Simulation summary

[HSE06] Ag4Hf2S4TeSe (Cm): computed E_gap = 1.79 eV
[r2SCAN] hafnium titanium niobium germanide HfTiNb2Ge2 (I4mm, no. 107), (100) facet, 5.7 Å film: near-Fermi-level density of states (DOS, window half-width ≈ 0.2 eV) = 1.054 states/eV per atom